Calculated properties

When a dilute V solute in Ti4CN3 (R-3m) is calculated with GGA-PBEsol, the solution energy of V is -0.79 eV, the solution enthalpy ΔH_sol of V at the solid solubility limit is 0.39 eV and the V solute misfit volume ΔV is -2.0 Å3.
We ran r²SCAN on Sc3Ni7Si4 (112) (C2/m) and found that its r2SCAN-calculated energy of nondissociative adsorption of H2 is -0.42 eV.
We ran r²SCAN on the (114) surface of LaSc2Si4 (Immm) and found that its work function φ is 3.60 eV.
We ran r2SCAN+rVV10 on CaPb2 (C2/m) and found that its calculated bandgap energy is 0.00 eV.
We ran G0W0 with spin-orbit coupling on wurtzite-derived cadmium germanium nitride and found that its calculated bandgap energy is 2.26 eV.
When stannite Cu2CdSiTe4 (I-42m) is calculated with HSE, the calculated Eg (direct) is 1.32 eV, the mass density is 5.72 g/cm^3 and the energy relative to competing phases is -12 meV atom⁻¹. Experimentally, it has a density of 5.86 g/cm³ (stannite, 300 K, X-ray).
We ran r²SCAN on RuGe53 (F-43m) and found that its calculated bandgap energy is 0.14 eV.
We ran r²SCAN on Ti4GaN2 (Cmcm) and found that its mass density is 5.56 g/cm^3, its energy relative to competing phases is 31 meV atom⁻¹, its cohesive energy is 5.83 eV atom⁻¹ and its total DOS at the Fermi energy is 0.43 per eV per atom.
We ran r2SCAN+rVV10 on δ-calcium tellurite (110) and found that its surface energy σ is 0.68 J/m2.
When a missing tellurium atom (v(Te)) in tin telluride (Pnma) is calculated with a hydrogen-like model (on r2SCAN+rVV10's band mass) (remark: a hydrogen-like estimate), the energy distance from the anion vacancy's deepest charge transition level to the closer band edge with the DD-RSH-CAM hybrid functional is 0.01 eV and the donor level below the CBM (DD-RSH-CAM) is 0.00 eV.
We ran r²SCAN on the (001) surface of Pd2In (Pnma) and found that its surface energy σ is 1.33 J/m2.
When Ca7NbSi2N9 (P21/m) is calculated with HSE, the calculated Eg (direct) is 3.16 eV.
When Zr4N5 (C2/m) is calculated with r²SCAN, the γ (most stable face and termination, N-rich limit) is 1.29 J/m2 and the work function Φ for the most stable facet and termination at the N-rich limit is 3.17 eV.
We ran r²SCAN on L12 Mn3Ge (Pm-3m) and found that its cell volume per atom is 13.8 A^3/atom.
When CaMn4Si5O15 (P-1) is calculated with r2SCAN+U, the calculated Eg (direct) is 3.48 eV.
We ran r2SCANh on Cs2CdTe2 (Ibam) and found that its magnetic moment per atom is 0.00 Bohr magnetons per atom.